Computed values

Task: estimate the r²SCAN result for a (001)-oriented surface of copper tungsten oxide Cu2WO4 [P-1] (top layer half a layer of Cu, then CuO, from the bulk band edges).
Answer: ionisation energy 5.32 eV